{"formula": "IrCl3 adsorbed on Ir(111) precovered with 11.6 Al per nm²", "case": "1.03 nm² cell", "xc": "RPBE//rev-vdW-DF2", "remark": "the same calculation in rev-vdW-DF2 missed its lab check on clean surfaces; an adsorbed state may be short-lived; it may split as it lands; the search may have missed a lower arrangement of the layer", "surface binding energy of the adsorbate, Eb (negative if bound) [eV]": -4.64}
{"formula": "NH3 adsorbed on Rh(111) precovered with 11.9 O per nm²", "case": "1.01 nm² cell", "xc": "r²SCAN+rVV10//rev-vdW-DF2", "remark": "the same calculation in rev-vdW-DF2 missed its lab check on clean surfaces; the slab's lower magnetic state isn't used", "surface binding energy of the adsorbate, Eb (negative if bound) [eV]": -1.68, "change in adsorbate binding energy from the clean surface (positive = weakened, negative = strengthened) [eV]": -0.42}